Computed values

According to HSE06, ZnLi2S2 (space group P-4m2) has a computed minimum vertical gap between the valence and conduction bands of 3.86 eV.
According to r2SCAN, SnRhTiLi (space group F-43m) has an atomic volume of 15 A^3/atom.
At the PBE level, Al3Ni2Sc3 (space group P-62m) shows a ρ_calc of 4.00 g/cm^3, an E_hull (compound itself excluded from the hull) of 71 meV atom⁻¹, a cohesive energy Ec of 4.55 eV atom⁻¹ and a Fermi-level density of states of 0.67 per eV per atom.
At the r2SCAN level, ZnNa2H4 (space group P2_1/m) shows a ρ_calc of 2.11 g/cm^3 and a cohesive energy Ec of 2.08 eV atom⁻¹.
At the r²SCAN+rVV10 level, NaCs2P (space group P6_3/mmc) shows an atomic volume of 37 A^3/atom.
At the PET-MAD, by heating in classical dynamics level, CsRbAl2Ti2O8 (space group P-4) (temperature: 1200) shows an onset temperature of the first change in average crystal symmetry in MD heating runs using a universal machine-learning potential of 262 K.
According to two-component LDA, Li4SiO4 (space group Cmcm) has a lifetime of delocalized positrons in the perfect lattice of 159 ps.
At the r2SCAN level, AgZr2 (space group I4/mmm) shows a formation energy per atom of -0.1 eV atom⁻¹.
At the HSE06 level, YLi2NaSb2 (space group P-3m1) shows a computed energy gap of 0.3 eV.
According to r2SCAN, IrNaO3 (space group Imma) (remark: the magnetic order is undecided) has a magnetic moment per atom of 0.4 Bohr magnetons per atom.
At the PBE level, β-BeO shows a K0 of 197 GPa. Experiment gives BeO (P63mc) a bulk modulus of 240 GPa.
According to r²SCAN+U, Mn2K3Cl7 (space group I4/mmm) has a largest local moment of 4.43 μ_B, a magnetic polarization J of 0.00 T and an energy change from FM to the most stable non-FM ordering of -37 meV per magnetic atom.
At the r2SCAN level, NdFeCuGe2 (space group I-4m2) (remark: 4f moments left out) shows a magnetic moment per atom of 0.0 Bohr magnetons per atom.
At the r²SCAN+D4 level, RhO2H (space group Pna2_1) shows an atomic volume of 8 A^3/atom.
At the r2SCAN level, FeBaSiH6 (space group P-6m2) shows a formation energy per atom of -0.1 eV atom⁻¹.
At the r2SCAN level, Rh2NaH7 (space group Cmmm) shows a formation energy per atom of -0.1 eV atom⁻¹.
According to r2SCAN, Al3MgLa2 (space group P6_3/mmc) has a magnetic moment per atom of 0.0 Bohr magnetons per atom.
According to r2SCAN, Be2B2O5 (space group I-42m) has a computed energy gap of 6.8 eV.
At the HSE06 level, BaLiAs (space group P-6m2) shows a computed energy gap of 1.2 eV.
According to PBE, CeW4B5 (space group Cmcm) has a formation energy per atom of -0.4 eV atom⁻¹.
According to PBEsol+DMFT at 600 K, TaNiSr4O8 (space group Cmmm) (double counting: following, kelvin: 600) has a proportion of states on the magnetic ions at that gap's poorer edge of 40 %.
At the r²SCAN+rVV10 level, Ni5Sr2O10Br2 (space group P-1) shows a formation energy per atom of -1.5 eV atom⁻¹.
According to r²SCAN0, BeRa2F6 (space group I4/mmm) has an atomic volume of 15 A^3/atom.
According to G₀W₀@r²SCAN, Na2C2 (space group Immm) has a smallest vertical quasi-particle gap at the G₀W₀ level with an r²SCAN reference of 6.30 eV and a ΔEg (direct minus fundamental, G0W0 from r²SCAN) of 0.05 eV.